First-principles data

Q: What does HSE06 give for the (010) surface plane of Al1 Cu1 S1 Te1 (space group #9) (t_film = 11.9 Å)?
A: The calculated band gap Eg is 2.12 eV.

Q: What does SG4 give for P incorporated on the N sublattice (site 2 of 2) in Al4 C1 N3 Zr8 (space group #164) (site fraction 1/9)?
A: The average DOS within approximately ±0.4 eV of the Fermi level is 0.381 states/eV per atom.

Task: estimate the PBEsol result for a neutral Y vacancy in Mg1 S8 Sr3 Y3 (space group #166) (30-atom supercell, elemental reference states).
Answer: defect formation enthalpy ΔHf 5.76 eV

Task: estimate the PBEsol result for ordered ZrSb0.5As0.25P0.25 (space group #164).
Answer: C33 195.7 GPa, C44 117.7 GPa, ν (Hill average) 0.264, polycrystalline longitudinal sound velocity 5.489 km/s, vt (polycrystal) 3.110 km/s and Debye characteristic temperature from elastic data 372.3 K

Task: estimate the PBEsol result for the (100) surface plane of Co2 Pt1 (space group #62) (t_film = 10.3 Å).
Answer: E_surf 2.60 J m⁻²

Q: What does LDA give for neutral Sb on the S site (site 3 of 3) in S1 Sb1 (space group #164) (36-atom supercell) (remark: doubtful: it relaxed to a cell whose proportions differ from the given one's by over 8%)?
A: The net spin magnetic moment per cell is 0.019 Bohr magnetons and the largest atomic spin magnetic moment is 0.003 Bohr magnetons.

Q: What does r²SCAN+rVV10 give for Ti substituting for Cr (site 2 of 2) in MgCr4S8 (space group R-3m) (1 in 8)?
A: The substitution energy E_sub is -2.10 eV.

Task: estimate the r²SCAN+D3(BJ) result for a sheet of Pd2Te2SeS (space group P3m1) (1 layer) (remark: doubtful).
Answer: E_vac − EF 6.11 eV

Task: estimate the HSE06 result for W incorporated on the Mo sublattice (next to 4 S and 2 Te) in a sheet of ordered MoS1.5Te0.5 (site fraction 1/12).
Answer: calculated widest DOS gap near the Fermi level EF 1.887 eV and calculated E_LUMO − E_HOMO 1.887 eV

Q: What does r²SCAN give for Al4 Cu1 Ni3 Rh4 (space group #38)?
A: The volume per atom is 15.1 Å³ per atom.

Q: What does PBEsol give for a thin (0001)-oriented layer of Ca4 Pd1 Pt2 (approximately 8 Å thick, indexed in the unit cell of the ordered structure)?
A: The E_vac − EF is 2.50 eV.

Q: What does HSE06 give for Au2 Ba1 Ga2 Hf1 (space group #187) (remark: doubtful: it includes the strain energy of another functional's geometry)?
A: The ΔEf is -0.64 eV atom⁻¹.